GaN, complex of substitutional Li on the Ga site and substitutional Mn on the Ga site (Li_Ga–Mn_Ga), charge -2, spin 2, about Cs symmetry, nucleus: Ga with 4 N at 1.89 to 1.97 Å, 3.13 Å from the atom with the most spin, mean of 2 alike | DD-PBE0 on HSE06 geometries (remark: the isotropic part lacks core polarization) | isotropic hyperfine parameter a(⁶⁹Ga): 11.4 MHz | dipolar hyperfine coupling T(⁶⁹Ga) (A∥ = A_iso + 2T): 0.78 MHz
monoclinic Ga₂O₃, complex of substitutional S on the O site and substitutional S on the O site (S_O–S_O), charge +1, spin 1/2, on the O site with 3 Ga at a mean 1.91 Å and the O site with 3 Ga at a mean 1.91 Å, about Ci symmetry, nucleus: Ga with 4 O at 1.83 to 1.86 Å, 4.77 Å from the atom with the most spin, mean of 2 alike | PBEsol on HSE06 geometries (remark: this charge is never the stable one; the isotropic part lacks core polarization) | isotropic hyperfine parameter a(⁶⁹Ga): 19.8 MHz | dipolar hyperfine coupling T(⁶⁹Ga) (A∥ = A_iso + 2T): 1.49 MHz
zinc-blende GaAs in F-43m, Ga on As's site next to S on As's site, charge 0, spin 1/2, about C1 symmetry, nucleus: Ga with 4 Ga at 2.37 to 2.52 Å, part of the defect and with the most spin | DD-PBE0 on HSE06 geometries (remark: sensitive to the k-mesh; the isotropic part lacks core polarization) | isotropic hyperfine parameter a(⁶⁹Ga): -43.9 MHz | dipolar hyperfine coupling T(⁶⁹Ga) (A∥ = A_iso + 2T): 70.0 MHz